Zr2Ga [I4/mcm]; DFT (r2SCAN); EFG V_zz (Zr): 9.06 ×10²¹ V/m²; EFG asymmetry parameter η at the Zr site: 0.13; magnitude of C_Q(Zr): 38.6 MHz; highest pure quadrupole resonance frequency of zirconium: 11.5 MHz; EFG V_zz (Ga): 7.48 ×10²¹ V/m²; EFG asymmetry parameter η at the Ga site: 0.00
K4PtO4 [C2/m]; r2SCAN shifted to the HSE06 gap; calculated absorption threshold measured from the band-gap energy: 0.01 eV; photon energy hν at the 10 per micron onset of direct absorption: 1.59 eV; coefficient of direct absorption for 589 nm light: 1.9 per μm; photovoltaic efficiency limit of a 0.5 μm film from direct optical transitions: 23.1 %
AgCrZrS4 [P2/m]; r2SCAN shifted to the HSE06 gap; calculated absorption threshold measured from the band-gap energy: 0.06 eV; photon energy hν at the 10 per micron onset of direct absorption: 2.10 eV; coefficient of direct absorption for 589 nm light: 10 per μm; photovoltaic efficiency limit of a 0.5 μm film from direct optical transitions: 31.2 %
CaLa4Mg2 [R-3m]; DFT (r2SCAN); unscreened Drude plasma energy: 2.72 eV; smallest principal Drude plasma energy ħω_p: 2.64 eV; position of the lowest plasmon resonance: 9.71 eV; plasmonic quality factor −ε_1/ε_2 at 633 nm: 0.62; total solar absorptance of an opaque surface: 34 %; luminous transmittance of a 10 nm thick film: 25 %
MgAu4Zn2 [I4/mmm]; DFT (r2SCAN); ε″ (interband, 3 eV): 5.4; ε″ (interband, 5 eV): 3.9
Sc4Mo2In3C3 [C2/c]; DFT (r2SCAN); number of 3d electrons per scandium atom in filled states: 1.8; centroid of the occupied Sc 3d PDOS (E_F = 0): -2.28 eV; number of 4d electrons per molybdenum atom in filled states: 5.1; centroid of the occupied Mo 4d PDOS (E_F = 0): -2.86 eV; number of 5s electrons per indium atom in filled states: 1.2; centroid of the occupied In 5s PDOS (E_F = 0): -5.40 eV
Cs2Se2S [Cmc21]; r2SCAN+rVV10; number of 5p electrons per cesium atom in filled states: 6.0; mean energy of the filled cesium 5p states measured from the valence band edge: -8.38 eV; number of 4p electrons per selenium atom in filled states: 4.7; mean energy of the filled selenium 4p states measured from the valence band edge: -1.80 eV; number of 3p electrons per sulfur atom in filled states: 4.3; mean energy of the filled sulfur 3p states measured from the valence band edge: -3.51 eV
Au2Sn [I4/mmm]; DFT (r2SCAN); electronic density of states N(E_F) with SO coupling: 0.29 per eV per atom